formula & symmetry & functional & intensity reflection coefficient at 450 nm [%] & intensity reflection coefficient at 550 nm [%] & intensity reflection coefficient at 633 nm [%] & intensity reflection coefficient at 650 nm [%] \\
\hline
tetragonal Ca1 Mg6 Si2 & P4/mmm & DFT-r2SCAN & 68 & 69 & 66 & 65 \\